First-principles data

With r²SCAN, we obtain for a pair made of F at the C position and As at the Si position in 4H-carborundum (4H polytype, charge 0, on the Si site with 4 C at 1.89 to 1.90 Å and the C site with 4 Si at 1.89 Å) (remark: such values missed their lab check) an initial-state C 1s binding-energy shift from the perfect crystal (one atom 2.9 Å from the defect's centre, the lower in value of 2 sorts there) of -0.09 eV, an initial-state C 1s binding-energy shift from the perfect crystal (one atom 2.9 Å from the defect's centre, the higher in value of 2 sorts there) of 0.40 eV, an initial-state C 1s binding-energy shift from the perfect crystal (one atom 3.0 Å from the defect's centre) of 0.30 eV, an initial-state C 1s binding-energy shift from the perfect crystal (one atom 3.3 Å from the defect's centre) of 0.36 eV, an initial-state Si 2p binding-energy shift from the perfect crystal (one atom 3.4 Å from the defect's centre) of 0.07 eV and an initial-state Si 2p binding-energy shift from the perfect crystal (one atom 3.5 Å from the defect's centre) of -0.01 eV.